Simulation summary

With DFT (r2SCAN), we obtain for Mn$_5$B$_6$ (Cmmm) a bulk modulus K of 246 GPa. Calculations on LiRuIn$_2$ (Fm-3m) with DFT-PBEsol yield a bulk modulus K of 110 GPa.